Computed values

Mg2TaNb3N6 in C2/m, No. 12
functional: r²SCAN
Fermi-level density of states g(EF) in the presence of SOC: 0.09 per eV per atom
atomisation energy per atom including spin-orbit effects: 6.17 eV/atom

PbMgMn2Cl8 in P2/m
functional: r2SCAN+U+rVV10
heat of formation: -1.6 eV/atom

BaAu2GeSe2S2 in C2, No. 5
functional: r2SCAN+rVV10 shifted to the HSE06 gap
n(589 nm) nearly ⊥ bc: 2.76
refractive index at 589 nm for light polarized along b: 2.95
refractive index at 5° from [001] at a wavelength of 589 nm: 3.00

Ti3Rh2Zn in P-3m1, No. 164
functional: r²SCAN
mean atoms-in-molecules (AIM) charge on Ti: 1.36 e
mean atoms-in-molecules (AIM) charge on Rh: -1.81 e
mean atoms-in-molecules (AIM) charge on Zn: -0.48 e

BaCuAl in Pnma, No. 62
functional: r²SCAN
number of 5p electrons per barium atom in filled states: 5.9
band center ε_5p − EF of occupied Ba states: -13.93 eV
number of 3d electrons per copper atom in filled states: 9.8
band center ε_3d − EF of occupied Cu states: -3.19 eV
number of 3p electrons per aluminum atom in filled states: 2.8
band center ε_3p − EF of occupied Al states: -2.13 eV

Y3RhB7 in Cmcm, No. 63
functional: r²SCAN
bulk modulus K: 171 GPa

GdWB4 in Pbam, No. 55
functional: r²SCAN
band gap pressure coefficient: -6.2 meV/GPa
calculated slope of Eg versus the natural logarithm of volume: 1.39 eV
calculated volume deformation potential of the minimum direct band gap: 0.16 eV
volume scaling exponent of the magnetic moment: 0.03
incompressibility K: 225 GPa

PdZr2S4 in Cm, No. 8
functional: r²SCAN
me* (DOS): 1.0 m_0
effective density of states at the conduction band edge at room temperature: 2.6e+19 per cm³
splitting between the lowest and second-lowest conduction bands: 0.32 eV
mh*: 0.94 m_0
density of states effective mass of holes: 1.5 m_0
effective density of states in the valence band at room temperature: 4.6e+19 per cm³